{"compound": "Ba2RhPtGe", "space_group": "P4/nmm", "method": "DFT (r2SCAN)", "ΔEf [eV per atom]": -0.79}
{"compound": "ZnFe(PO4)2", "space_group": "P2_1/m", "method": "r2SCAN+U", "m(Zn) [μB]": -0.08, "m(Fe) [μB]": 3.86}
{"compound": "C15H12Ag2N4O6S", "space_group": "P-1", "method": "r2SCAN+rVV10", "mean atoms-in-molecules (AIM) basin volume for Ag [Å3]": 19.4, "mean atoms-in-molecules (AIM) basin volume for C [Å3]": 10.5, "mean atoms-in-molecules (AIM) basin volume for O [Å3]": 14.9, "mean atoms-in-molecules (AIM) basin volume for N [Å3]": 9.3, "mean atoms-in-molecules (AIM) basin volume for H [Å3]": 5.9, "mean atoms-in-molecules (AIM) basin volume for S [Å3]": 17.6}
{"compound": "Ba2Zn3In2", "space_group": "C2/m", "method": "DFT (r2SCAN)", "mean Bader charge on barium atoms [e]": 1.22, "mean Bader charge on zinc atoms [e]": -0.40, "mean Bader charge on indium atoms [e]": -0.62}
{"compound": "TaBrCl4", "space_group": "P-1", "method": "r2SCAN+rVV10", "mean Bader charge on tantalum atoms [e]": 2.52, "mean Bader charge on bromine atoms [e]": -0.52, "mean Bader charge on chlorine atoms [e]": -0.50}
{"compound": "Cs3Ge2Br3Cl4", "space_group": "Imm2", "method": "r2SCAN+rVV10", "theoretical minimum direct band gap [eV]": 1.36}
{"compound": "Y4Sc3S8", "space_group": "C2/m", "method": "DFT (r2SCAN)", "Y-4d N(EF) per eV per Y atom": 0.52, "Sc-3d N(EF) per eV per Sc atom": 0.84, "S-3p N(EF) per eV per S atom": 0.059}
{"compound": "Ti4MoRh3", "space_group": "I4/mmm", "method": "DFT (r2SCAN)", "N(EF) [per eV per atom]": 0.55}
{"compound": "AgCu2AsTe4", "space_group": "I-42m", "method": "r2SCAN+rVV10", "reflectance at 450 nm [%]": 36, "reflectance at 550 nm [%]": 41, "reflectance at 633 nm [%]": 41, "reflectance at 650 nm [%]": 40}
{"compound": "Ni2AgGa", "space_group": "P4/mmm", "method": "DFT (r2SCAN)", "volume-normalized absorption cross section of a small nanosphere in water (400–700 nm) [μm²/μm³]": 18, "volume-normalized absorption cross section of a small nanosphere in water (700–1350 nm) [μm²/μm³]": 4.0}
{"compound": "LaMn4Se8", "space_group": "R-3m", "method": "r2SCAN+rVV10", "N(EF) [per eV per atom]": 0.52}
{"compound": "InCrTe4", "space_group": "C2/m", "method": "r2SCAN+rVV10", "centroid of the occupied Te 5s PDOS (EF = 0) [eV]": -11.06, "occupation n_5p per Te atom": 4.2, "centroid of the occupied Te 5p PDOS (EF = 0) [eV]": -2.63}